Simulation summary

Task: estimate the PBE result for tetragonal ordered Rb₀.₅K₀.₅Cl in P4/mmm (remark: without LO-TO splitting).
Answer: top zone-centre optical mode 134 1/cm

Q: What does PBE give for monoclinic CdS₃SeZn₃ in Cm?
A: The cell volume per atom is 22.4 Å3/atom.

Q: What does HSE06@PBE give for orthorhombic ordered W₀.₂₅Mo₀.₇₅S₂ in Pmm2 (biaxially strained by -1% in the (010) plane)?
A: The calculated bandgap is 1.41 eV.

Task: estimate the MACE-MPA-0 (machine-learned potential) result for trigonal CHfMo₂N₂ in P3̄m1.
Answer: compression modulus 274 GPa

Task: estimate the r2SCAN result for tetragonal Ba₃HfO₉Sn₂ in P4/mmm.
Answer: directionally averaged hole effective mass (harmonic mean) 1.880 m0

Task: estimate the PBEsol result for chalcopyrite N₂NaP.
Answer: lowest ω_opt(Γ) (< 0 if imaginary) 146.6 1/cm, ε∞ (isotropic average) 4.052, orientationally averaged refractive index in the long-wavelength limit 2.013 and double refraction (ne − no) -0.015

Q: What does SevenNet-0 (machine-learned potential) give for monoclinic Co₄Mn₃P₄W in Pm?
A: The lowest ω_opt(Γ) (< 0 if imaginary) is 51.83 1/cm.

Q: What does rSCAN give for tetragonal O₈ScSi₂Ta in I4̄m2 (biaxially strained by +1.5% in the (110) plane)?
A: The directionally averaged hole effective mass (harmonic mean) is 2.410 m0.

Q: What does LDA give for monoclinic GeO₆Si₂ in C2 (+2% strain along [001], no Poisson relaxation)?
A: The calculated lowest direct band-gap energy E_dir is 4.517 eV.

Task: estimate the PBE result for Sn2Cd2Se3Te in Pmmm (+2.25% biaxial strain in the (001) plane).
Answer: longest center-to-vertex distance in the Sn coordination polyhedron 3.105 Å and perpendicular strain ε⊥ along the (001) normal -2.014 %

Q: What does PBEsol give for a 2D sheet of Ga₂SSeTe (with the lattice vectors of Sb₂SSeTe)?
A: The density of states within about 0.2 eV of the Fermi energy is 0.461 states/eV per atom.

Task: estimate the PBEsol result for Mg4CuGaO6 in P2/m (at 8 GPa).
Answer: unit-cell edge length a 5.154 Å, b lattice parameter 2.968 Å, c-axis lattice parameter 7.160 Å, crystallographic density Dx 4.957 g cm⁻³, average nearest-neighbor distance ⟨dNN⟩ 2.005 Å and shortest Ga nearest-neighbour distance 1.909 Å

Task: estimate the HSE06@PBE result for rhombohedral HfO₆SnZn₂ in R3 (-1.5% uniaxial deformation along [0001]).
Answer: calculated lowest direct band-gap energy E_dir 4.326 eV

Q: What does PBEsol give for tetragonal GeSc₂Se₂Te₂ in I4̄m2 (+3% strain along [100], no Poisson relaxation)?
A: The elastic strain energy is 9.018 meV atom⁻¹ and the uniaxial stress (tension positive) is 3.620 GPa.

Task: estimate the PBEsol result for orthorhombic ordered AlP₀.₂₅As₀.₇₅ in Amm2 (+5.4% [001]/[010] shear strain).
Answer: lowest ω_opt(Γ) (< 0 if imaginary) 69.97 1/cm

Q: What does PET-MAD-S 1.6 (machine-learned potential) give for V3PdCu3In in P4mm?
A: The heat of formation is 0.02 eV/atom.